Calculated properties

LaCu2In2(010) surface (C2/m, no. 12) by r2SCAN+rVV10 => surface energy 1.30 J/m²
Cs8NaAu6 (R-3, no. 148) by Meep, on r2SCAN => contrast of the mask's dense lines 97.7 %, mask's difference in best focus between two pitches 10.8 nm
Ca2Nb2O7 (calcium pyroniobate) (C2/m, no. 12), (021)-oriented surface by r2SCAN meta-GGA => surface energy 0.83 J/m²
ordered CdTe0.25S0.75 (I-42m, no. 121), wavelength: 608, thickness: 2500, diameter: 30, bias: 5, gap: HSE06, bands: semilocal by a photodiode's simulation (drift-diffusion, with HSE06's gap and AMSET on r2SCAN's bands) => photodiode bandwidth 10.46 GHz, quantum efficiency at 608 nm 100 %, bandwidth-efficiency product 10.46 GHz, saturation current density 750.8 A/cm²
Sr2Sc2(B2O5)(BO3)2(102) surface (P-1, no. 2) by r2SCAN meta-GGA => ionization potential 5.80 eV
Y2ZnO4(001) surface (C2/m, no. 12) by r2SCAN meta-GGA => surface energy 0.85 J/m²
TlIn5S6 (P21/m, no. 11) by strained cells' stresses (r2SCAN+rVV10) => longitudinal modulus, as AMSET was given it 68 GPa
CaErTe2 (R-3m, no. 166) by r2SCAN meta-GGA => plasma energy in r2SCAN 4.14 eV, resistivity at 300 K of a square wire 8 nm wide in r2SCAN 50.8 μΩ cm, phonon-limited resistivity at 77 K by Ziman's formula in r2SCAN 6.72 μΩ cm, Drude lifetime of the electrons at 300 K in r2SCAN 9.0 fs, rise of the phonon-limited resistivity with temperature at 300 K in r2SCAN 0.344 % per K, ratio of the highest to the lowest resistivity by direction in r2SCAN 1.44
InNb2O6 (C2/m, no. 12) by r2SCAN, from the Fermi surface => mean plasma frequency 1.56 eV
HfW7(112) surface (P4/mmm, no. 123) by r2SCAN meta-GGA => surface energy 3.26 J/m²
Sc4GeTe3 (Pm-3m), spin-orbit: if heavy by the bands' velocities (r2SCAN, with PBEsol's spin-orbit correction) => plasma energy in r2SCAN, with any correction for spin-orbit coupling 3.97 eV
Th5As4Se (Immm) by r2SCAN meta-GGA => formation energy -1.64 eV per atom
HoRu3C (Pm-3m) by r2SCAN meta-GGA (remark: 4f moments left out) => net magnetic moment 0.00 μB per atom
Mg2Cd3TeS4 (Cmc21, no. 36), temperature: 300, grain: 20, mass of: Mg, mass: 112.4 by Boltzmann equation in r2SCAN, with Mg's mass set to 112.4 => mean lattice thermal conductivity at 300 K by the Boltzmann equation in r2SCAN, with one element's mass changed 4.23 W/(m K), lattice thermal conductivity in its best direction at 300 K by the Boltzmann equation in r2SCAN, with one element's mass changed 5.03 W/(m K), lattice thermal conductivity in its worst direction at 300 K by the Boltzmann equation in r2SCAN, with one element's mass changed 3.51 W/(m K), ratio of the best direction's lattice thermal conductivity to the worst's at 300 K by the Boltzmann equation in r2SCAN, with one element's mass changed 1.43, mean lattice thermal conductivity with one isotope of each element at 300 K by the Boltzmann equation in r2SCAN, with one element's mass changed 4.41 W/(m K), mean width of the phonons, as a share of their frequency, at 300 K by the Boltzmann equation in r2SCAN, with one element's mass changed 1.12 %
CuMg2InS4 (Pmn21, no. 31) by DD-RSH-CAM with spin-orbit coupling => theoretical band gap 3.39 eV
fluorite-type radium difluoride by Boltzmann equation in r2SCAN => share of the lattice thermal conductivity that is tunnelling between modes at 300 K by the Boltzmann equation in r2SCAN 1.06 %, ratio of the best direction's lattice thermal conductivity to the worst's at 300 K by the Boltzmann equation in r2SCAN 1.00, lattice thermal conductivity in its worst direction at 300 K by the Boltzmann equation in r2SCAN 8.64 W/(m K), mean width of the phonons, as a share of their frequency, at 300 K by the Boltzmann equation in r2SCAN 2.44 %, mean lattice thermal conductivity in r2SCAN at 300 K 8.6 W/(m K)
Mg7Pd2Ga2 (C2/m, no. 12) by linear response in r2SCAN => electron-phonon coupling λ 0.30
Na2AlSn(PO4)3 (Cc, no. 9) by PBE0 (remark: without LO-TO splitting) => highest zone-center phonon frequency 1256 cm⁻¹
AgZn2GaS4 (I-42m, no. 121) by derived from AMSET without the carriers' screening of phonons (r2SCAN's bands fitted to HSE06's, with spin-orbit coupling), and from the phonons' Boltzmann equation (r2SCAN+rVV10) => peak figure of merit with holes at 600 K for the lattice scaled from 300 K 0.306
Ga4SnSb2Se (I-42m, no. 121) by r2SCAN meta-GGA => electronic permittivity by r2SCAN 15.45
ikunolite (Bi4S3) (R-3m) by Boltzmann equation in r2SCAN+D4 (remark: without scattering by electrons; metallic, and in good metals electrons carry most of the heat; the lattice part leaves out scattering by electrons, so may be too high) => mean lattice thermal conductivity at 300 K by the Boltzmann equation in r2SCAN 1.48 W/(m K)
stannite CuZn2GaSe4 (I-42m, no. 121) by HSE06 hybrid DFT => theoretical least direct gap 1.76 eV, theoretical band gap with spin-orbit coupling 1.68 eV, density 5.31 g/cm³, energy above competing phases 3 meV/atom
PbY3N2 (P63/mmc, no. 194) by r2SCAN meta-GGA => theoretical band gap 0.00 eV
Nb2GeC MAX phase (P63/mmc) by r2SCAN meta-GGA => density 7.82 g/cm³, energy above competing phases -8 meV/atom, cohesive energy 6.67 eV/atom, states at Fermi level 0.33 per eV per atom [measured: density = 7.7 g/cm³ (theoretical density from lattice parameters)]
Sc6Se5 (C2/m, no. 12) by r2SCAN meta-GGA => net magnetic moment 0.00 μB per atom
dolomite-type MgSn(BO3)2, temperature: 300, grain: 1000 by HSE06 hybrid DFT => lattice thermal conductivity in its best direction at 300 K by the Boltzmann equation in HSE06 15.92 W/(m K), mean lattice thermal conductivity with one isotope of each element at 300 K by the Boltzmann equation in HSE06 14.83 W/(m K), share of the heat-carrying phonons' scattering that is by four-phonon collisions at 300 K by the Boltzmann equation in HSE06 3.3 %, free path beyond which half of the heat is carried at 300 K by the Boltzmann equation in HSE06 51.5 nm, lattice thermal conductivity along a at 300 K by the Boltzmann equation in HSE06 15.92 W/(m K), lattice thermal conductivity along b at 300 K by the Boltzmann equation in HSE06 15.92 W/(m K)
CaSnI4(100) surface (C2/m, no. 12) by r2SCAN meta-GGA => surface energy 0.02 J/m²
alpha-sodium aluminum hexafluoride by r2SCAN meta-GGA => net magnetic moment 0.00 μB per atom
La3Au3Bi4 (I-43d, no. 220) by HSE06 hybrid DFT => highest vibration at Γ, without the longitudinal shift, in HSE06 132 cm⁻¹, strength of the strongest infrared line in HSE06 723 km/mol per formula unit, strength per volume of all the infrared lines in HSE06 3.37 km/mol per Å³, share of the strongest infrared line in the strength of all, in HSE06 77 %, frequency of the strongest infrared line in HSE06 111 cm⁻¹
Y6WO12 (R-3, no. 148) by r2SCAN meta-GGA => density 5.89 g/cm³, energy above competing phases -9 meV/atom, cohesive energy 7.14 eV/atom [measured: Y6WO12 (Fm-3m): density = 6000 kg/m³]
Al2Si2O7 (C2/c, no. 15) by G₀W₀@r2SCAN => theoretical least direct gap by G0W0 with spin-orbit coupling 8.85 eV, theoretical excess of the least direct gap over the band gap by G0W0 with spin-orbit coupling 0.00 eV
LiSrAs (Pnma, no. 62) by r2SCAN meta-GGA => net magnetic moment 0.00 μB per atom